Calculated properties

With r2SCAN+U, we obtain for Ba3Al2PuO8 (space group P-3m1) a shortest Al–O bond length of 1.71 Å, a shortest Pu–O bond length of 2.23 Å and a shortest Ba–O bond length of 2.37 Å.
With DFT-r2SCAN, we obtain for Fe5Ni4 (space group I4/mmm) a real part of the dielectric constant at a wavelength of 633 nm of -7.5 and a dielectric loss factor ε″ at 633 nm wavelength of 27.
With DFT-r2SCAN, we obtain for NiRhCu2 (space group C2/m) an unscreened intraband plasma energy of 5.87 eV, a smallest eigenvalue of the unscreened plasma frequency tensor of 4.90 eV, a −ε′/ε″ (633 nm) of 0.59, a solar absorptance of an opaque sample of 29 %, a visible light transmittance of a 10 nm film of 22 % and a width of the energy range where the principal components of Re ε differ in sign of 0.00 eV.
With DFT-r2SCAN, we obtain for magnesium pyrosulfate (MgS2O7) (space group P-1) a C45 of -9.7 GPa, a C46 of -7.9 GPa and a C56 of 7.7 GPa.
With DFT-r2SCAN, we obtain for Zr2TaGe2 (space group P4/mbm) a Zr 4d contribution to N(EF) in states per eV per Zr atom of 0.44, a Ta 5d contribution to N(EF) in states per eV per Ta atom of 0.65, a Ge 4s contribution to N(EF) in states per eV per Ge atom of 0.005 and a Ge 4p contribution to N(EF) in states per eV per Ge atom of 0.057.
Calculations on barium peroxide (BaO2) (space group Cmce) with DFT-r2SCAN yield a shortest O–O distance of 1.48 Å and a shortest Ba–O bond length of 2.60 Å.
Calculations on LiAg(BF4)2 (space group P-3m1) with DFT-r2SCAN yield an electron effective mass in the ab plane of 0.77 m_e and an electron effective mass along c of 1.2 m_e.
With r2SCAN+rVV10, we obtain for Ag2HfCl6 (space group P-31m) an electron band mass of 1.30 m_e.